Simulation summary

The reaction HCl(g) → HCl(surface, split or whole) on reconstructed SiO₂ (α-cristobalite) (101) with NH₂, after adsorbing 0.6 HCl per nm² (1.63 nm² supercell) was studied in HSE06//r2SCAN+rVV10 (remark: not checked against measurements; the surface is metastable, as it has a lower form), where its ΔEr averaged over coverage from 0 to this value equals -0.54 eV.